DFT results

When C3H10I3NO3Pb (No. 5) is calculated with r2SCAN shifted to the HSE06 gap with spin–orbit coupling, the refractive index at 589 nm (nearly perpendicular to the bc plane) is 2.17, the refractive index at 589 nm (at 7° from c) is 2.26 and the refractive index at 589 nm (along b) is 2.92.

We ran r2SCAN shifted to the HSE06 gap on Sr3CeTh2N6 (No. 12) and found that its refractive index at 589 nm (perpendicular to the ab plane) is 2.79, its refractive index at 589 nm (along a) is 3.27 and its refractive index at 589 nm (along b) is 3.28.

When ScSbO4 (No. 14) is calculated with r2SCAN shifted to the HSE06 gap, the refractive index at 589 nm (at 32° from c) is 1.96, the refractive index at 589 nm (along b) is 1.97 and the refractive index at 589 nm (at 54° from a) is 2.06.

When LiTlTe2 (I-42d) is calculated with r2SCAN+rVV10 shifted to the HSE06 gap, the refractive index at 589 nm (across c) is 4.27 and the refractive index at 589 nm (along c) is 4.02.

When rhombohedral sodium niobate (No. 161) is calculated with r2SCAN shifted to the HSE06 gap, the refractive index at 589 nm (across c) is 2.22 and the refractive index at 589 nm (along c) is 2.13.

When LiY(CO3)2 (No. 15) is calculated with r2SCAN shifted to the HSE06 gap, the refractive index at 589 nm (at 10° from c) is 1.62, the refractive index at 589 nm (along b) is 1.76 and the refractive index at 589 nm (nearly perpendicular to the bc plane) is 1.79.

When Sr2LaInSe5 (No. 36) is calculated with r2SCAN+rVV10 shifted to the HSE06 gap, the refractive index at 589 nm (along a) is 2.79, the refractive index at 589 nm (along b) is 2.72 and the refractive index at 589 nm (along c) is 2.85.

We ran r2SCAN+rVV10 shifted to the HSE06 gap on Cs4Pm3BiS8 (No. 166) and found that its refractive index at 589 nm (across c) is 2.47 and its refractive index at 589 nm (along c) is 2.32.

When NaSr2BiO (No. 123) is calculated with r2SCAN+rVV10 shifted to the HSE06 gap, the refractive index at 589 nm (across c) is 3.08 and the refractive index at 589 nm (along c) is 3.02.

When CsMgScI6 (P312) is calculated with r2SCAN+rVV10 shifted to the HSE06 gap, the refractive index at 589 nm (across c) is 2.01 and the refractive index at 589 nm (along c) is 1.96.

When Ca5Bi3H (No. 193) is calculated with r2SCAN+rVV10 shifted to the HSE06 gap, the refractive index at 589 nm (across c) is 4.27 and the refractive index at 589 nm (along c) is 4.21.

We ran r2SCAN shifted to the HSE06 gap on Sc2S3 (Pnma) and found that its refractive index at 589 nm (along a) is 3.13, its refractive index at 589 nm (along b) is 2.99 and its refractive index at 589 nm (along c) is 2.98.